Computed values

We ran r²SCAN on an In atom (bonded to 6 O; to 5 O without the defect; 2.80 Å from the defect) at interstitial H (charge +1; as a hydroxyl; nearest metals Zn at 2.2 Å, Ga at 2.4 Å, In at 2.5 Å, In at 2.8 Å and In at 2.9 Å) in amorphous oxide with a metal composition of In:Ga:Zn = 5:1:3 (remark: such values missed their lab check, which had only other elements; a learned potential made the glass; the sign means little, as η is near 1) and found that its ¹¹⁵In NQCC (C_Q) is -330 MHz and its quadrupolar asymmetry is 1.
When an In atom (with a share of the trapped electrons; neighbours O at 2.07, 2.09 and 2.21 Å; nearest metal Zn at 2.63 Å; 1.83 Å from the defect) at an O vacancy holding one H (charge -1; as H on metal; the missing O was bonded to 2 In, 1 Ga and 1 Zn; nearest metals Zn at 1.8 Å, In at 1.8 Å, Ga at 1.9 Å, In at 2.7 Å and Ga at 3.3 Å) in a-InGaZnO4 cooled at a rate of 270 × 10¹² K/s is calculated with HSE06 on r2SCAN geometries (remark: such values missed their lab check, which had only other elements; a learned potential made the glass; it may ionize in a larger cell; metals trap two of the electrons, and in HSE06 such forms are almost never as stable as charge +1; includes a lasting rearrangement of the glass), the ¹¹⁵In NQCC (C_Q) is -372 MHz and the quadrupolar asymmetry is 0.58.
We ran r2SCAN with semicore states on an In atom (bonded to 6 O at 2.09 to 2.41 Å) in amorphous ternary oxide containing indium and gallium in a mole ratio of 1 to 2 (defect-free, quenched sample 2) (remark: such values missed their lab check, which had only other elements; a learned potential made the glass; the sign means little, as η is near 1) and found that its ¹¹⁵In NQCC (C_Q) is -175 MHz.
When an In atom (bonded to 5 O at 2.08 to 2.29 Å) in amorphous In-Ga-Zn oxide (In:Ga:Zn = 10:1:1) (defect-free, quenched sample 2) is calculated with r2SCAN with semicore states (remark: such values missed their lab check, which had only other elements; a learned potential made the glass), the ¹¹⁵In NQCC (C_Q) is 154 MHz.